DFT results

Calculations on SiGeO4 (C2221) with PET-OMat-S (machine-learned potential) yield an energy of mixing from SiO2 and GeO2 in the P212121 structure of 15.03 meV/atom.